fcc rhodium, Mo–vacancy pair, lowest-energy structure on the migration pathway by DFT-PBEsol (remark: this method missed its lab check) -> Ω_rel -3.3 Å3
InGaZnO4 (IGZO) (No. 10), Co substituting for Ga, cation-ordered structure, lowest-energy configuration for each charge state by DD-r²SCAN (remark: the spin is unsure; not checked against measurements) -> relaxation volume ΔV_rel of the +1 charge state, Fermi energy at the valence band edge -0.1 Å3, relaxation volume in charge state +1 with the Fermi level at the conduction band minimum 3.5 Å3
Ta (Im-3m), Te on Ta's site by DFT-r2SCAN -> relaxation volume V_rel calculated with a supercell of 216 lattice sites 3.0 Å3, distance from the point-defect atom to the closest tantalum atom 2.93 Å, Bader charge on the Te point-defect atom -1.05 e
HfO2 (hafnium oxide) (No. 29), complex formed by interstitial H and an O vacancy defect, ground-state structure at each charge state q by DFT-r2SCAN (remark: not checked against measurements) -> relaxation volume ΔV_rel of the -3 charge state, Fermi energy at the valence band edge 7.5 Å3, relaxation volume in charge state -3 with the Fermi level at the conduction band minimum 2.2 Å3, biaxial strain coefficient of the formation energy ((001) plane, tensile strain positive) in charge state -3, Fermi energy at the valence-band maximum -39 meV/%, rate of change of formation energy with axial tensile strain, stress applied along [100] only, charge -3, electron chemical potential at the valence band maximum 61 meV/%
w-aluminum nitride, complex formed by interstitial H and Ti substituting for Al, ground-state structure at each charge state q by DFT-r2SCAN (remark: the pair may not be bound; not checked against measurements) -> relaxation volume ΔV_rel of the +2 charge state, Fermi energy at the valence band edge 6.3 Å3, relaxation volume in charge state +2 with the Fermi level at the conduction band minimum 19.8 Å3, biaxial strain coefficient of the formation energy ((001) plane, tensile strain positive) in charge state +2, Fermi energy at the valence-band maximum 60 meV/%, dE_f/dε for uniaxial stress ∥ [100] (ε > 0 in tension, q = +2, E_F = E_VBM, min. over orientations) -7 meV/%, upper limit over orientations of the formation energy vs. tensile strain slope, uniaxial stress along [100], charge +2, Fermi energy at the valence band edge 39 meV/%
zinc blende SiGe, Ag substituting for Si, ordered alloy, lowest-energy configuration for each charge state by DFT-r2SCAN (remark: the spin is unsure; not checked against measurements) -> relaxation volume of the defect with charge 0 7.0 Å3, slope of the defect formation energy versus biaxial strain in the (001) plane (tensile positive) for charge state 0 -48 meV/%, dE_f/dε (uniaxial stress ∥ [110], tensile ε > 0, q = 0) -23 meV/%
α-gallium nitride, complex formed by a N vacancy defect and F substituting for N, lowest-energy structure on the migration pathway by DFT-HSE06 (remark: the pair may not be bound; a rival form or path lies close; not checked against measurements) -> relaxation volume ΔV_rel of the +3 charge state, Fermi energy at the valence band edge 7.6 Å3, relaxation volume in charge state +3 with the Fermi level at the conduction band minimum 25.9 Å3
HfZrO4 (HZO) (No. 7), complex formed by interstitial H and a Hf vacancy defect, ordered alloy, lowest-energy configuration for each charge state by DFT-HSE06 (remark: not checked against measurements) -> relaxation volume ΔV_rel of the -3 charge state, Fermi energy at the valence band edge 7.1 Å3, relaxation volume in charge state -3 with the Fermi level at the conduction band minimum 1.9 Å3, biaxial strain coefficient of the formation energy ((001) plane, tensile strain positive) in charge state -3, Fermi energy at the valence-band maximum -72 meV/%, rate of change of formation energy with axial tensile strain, stress applied along [100] only, charge -3, electron chemical potential at the valence band maximum 27 meV/%